GeSi$_{3}$ [No. 115] by hybrid DFT (HSE06) => computed band gap 0.9 eV
RuVTe$_{3}$ [No. 11] by r2SCAN+rVV10 => cell volume per atom 25 Å3/atom
HfMnAl [Amm2] by DFT (r2SCAN) => enthalpy of formation -0.4 eV/atom
HfNb2H4 [I41/a] by DFT (r2SCAN) => cell volume per atom 10 Å3/atom
cubic K$_{2}$NaYF$_{6}$ by DFT (r2SCAN) => shear elastic modulus 21 GPa, Young's modulus 54 GPa
Ti$_{5}$TaN$_{6}$ [No. 194] by DFT (r2SCAN) => net magnetization 0.0 Bohr magnetons per atom
tetragonal LaC2 [I4/mmm] by the RPA on formation and cohesion (on r2SCAN's orbitals) => RPA energy of formation ΔE$_{f}$ -0.28 eV/atom [experiment: formation enthalpy -17 kcal/mol (298 K)]
Zn$_{2}$V$_{3}$O$_{8}$ [No. 186] by hybrid DFT (HSE06) => computed lowest direct bandgap 2.41 eV, theoretical density 4.97 g/cc, ΔE vs. competing phases 67 meV per atom
CaZnO$_{2}$ [No. 62] by r2SCANh => enthalpy of formation -2.4 eV/atom
P2Cl4 [P21/c] by rev-vdW-DF2 => theoretical density 2.10 g/cc, ΔE vs. competing phases 36 meV per atom
YRhTe [No. 216] by DFT (r2SCAN) => shear elastic modulus 49 GPa, Young's modulus 127 GPa
Li3RhAl4 [I4/mmm], (101) surface by DFT (r2SCAN) => surface energy per unit area 1.1 J/m2
MnHf$_{8}$Te$_{6}$ [No. 59] by DFT (r2SCAN) (remark: the magnetic order is undecided) => maximum local magnetic moment 2.87 μB, μ$_{0M}$ 0.00 T, abs(P(E$_{F}$)) 0.00 %, energy change from FM to the most stable non-FM ordering -2 meV per magnetic atom
indium trifluoride (InF$_{3}$) [No. 167] by hybrid DFT (HSE06) => computed lowest direct bandgap 6.48 eV [experiment: band gap 8.2 eV]
KNa(OH)$_{2}$ [No. 11] by DFT (r2SCAN) => net magnetization 0.0 Bohr magnetons per atom
CaYNi [No. 63], (010) face, spin polarization neglected by DFT (r2SCAN) => work function Φ 2.6 eV